- Hf4NiRh (space group F-43m), neutral Hf vacancy: DFT-r2SCAN change in total supercell magnetisation on introducing a vacancy 0.00 Bohr magnetons
- LuAsSe (space group Pnma): r2SCAN+rVV10 mass density 8.70 g/cm3, energy relative to competing phases -24 meV/atom, cohesive energy (E_coh) 5.02 eV atom⁻¹, electronic density of states at the Fermi level N(E_F) 0.01 per eV per atom
- Li2Mg6Al (space group Fmmm): DFT-r2SCAN ΔE_f 0.0 eV atom⁻¹
- Ni2B (space group I4/mcm): r2SCAN+rVV10 mass density 8.38 g/cm3, energy relative to competing phases -24 meV/atom, cohesive energy (E_coh) 5.67 eV atom⁻¹, electronic density of states at the Fermi level N(E_F) 0.57 per eV per atom; vs measured: density 8.05 g/cm³ (tetragonal, theoretical density)
- Ho3IrGe3 (space group C2/m): DFT-r2SCAN volume per atom 21 Å³ per atom
- Cu4SnP10 (space group R3m): r2SCAN+rVV10 mass density 4.24 g/cm3, energy relative to competing phases -19 meV/atom, cohesive energy (E_coh) 3.87 eV atom⁻¹
- TiWB(150) (space group Cmcm): DFT-r2SCAN surface energy σ 3.2 J m⁻²
- Zn3Te2Se (space group Cc): the study of doping limits (r2SCAN+rVV10, against HSE06's band edges) n-type doping limit (E_CBM − E_F) 0.29 eV, p-type Fermi-level pinning energy above the valence-band maximum -0.53 eV
- Ba2HfTiO6 (space group P4mm): HSE06 (on a learned potential's structures, which DFT didn't relax again where its forces were small, with any size correction from that potential's own relaxations, and in HSE06's lattice) 3D migration barrier of interstitial H (HSE06) 0.648 eV
- La2Pd4GaGe3 (space group P-4m2), (112) surface: RPBE (remark: on (112), S next to La, H to La and Pd) RPBE energy barrier for H2S dissociation from the molecularly adsorbed state 0.17 eV, DFT-RPBE transition state energy for dissociative chemisorption of H2S -0.162 eV
- Pb7Al16SbTe32 (space group I422): HSEsol (remark: the magnetic order is undecided) total magnetic moment per atom 0.0 μ_B/atom
- Nb4GaB(110) (space group P4/mcc): DFT-r2SCAN surface energy σ 2.6 J m⁻²
- C12A7 electride (Ca6Al7O16), (310) surface: DFT-r2SCAN surface energy σ 1.1 J m⁻²
- BaCa2I6(2-1-12) (space group P-31m): DFT-r2SCAN surface energy σ 0.2 J m⁻²
- Ca16NiSi7O32 (space group P1): DFT-r2SCAN volume per atom 12 Å³ per atom
- Rb4Mn3F10 (space group I4/mmm): r2SCAN+U volume per atom 16 Å³ per atom
- Sn2Ge2O7 (space group C2): DFT-HSE06 theoretical smallest valence-to-conduction band separation at the same k-point 3.54 eV
- Cu2ZnSiS4 (space group Pmn21), neutral Cu vacancy, Cu-rich: DFT-r2SCAN energy of formation 0.5 eV
- Ca3SnTe4(01-18) (space group R-3m): DFT-r2SCAN surface energy σ 0.3 J m⁻²
- Tl2Mg3Cl8 (space group R-3m): DFT-HSE06 theoretical smallest valence-to-conduction band separation at the same k-point 5.12 eV
- Cd(OH)Cl (space group P63mc): DFT-HSE06 theoretical smallest valence-to-conduction band separation at the same k-point 4.06 eV
- Y3MoO6 (space group R-3): r2SCAN+U volume per atom 14 Å³ per atom
- Ga2TiO5 (space group Pnnm): DFT-r2SCAN mass density 4.37 g/cm3, energy relative to competing phases 89 meV/atom, cohesive energy (E_coh) 5.53 eV atom⁻¹
- Pd5InSi (space group P4/mmm), (112) surface, slab: large: the study of adsorption in BEEF-vdW (on RPBE's structures) BEEF-vdW error estimate for E_ads(H) 0.12 eV, BEEF-vdW error estimate for E_ads(S) 0.17 eV, BEEF-vdW error estimate for the adsorption energy of hydrogen relative to that of sulfur 0.09 eV